compound	case	functional	d(Ru–O), mean over bonds between added atoms and substrate [Å]
hcp-Ru(11$\bar{2}$0) with post-deposition-annealed O, 16.3 atoms/nm² placed at random	configurational average (2 samples), supercell area A = 80 Å²	r²SCAN	2.00